| formula | system | theory | calculated min. direct gap [eV] | expt. |
|---|---|---|---|---|
| diamond (carbon) | -0.5% (001) biaxial strain | DFT (PBE) | 5.542 | unstrained C (diamond, Fd-3m): smallest direct gap 7.3 eV |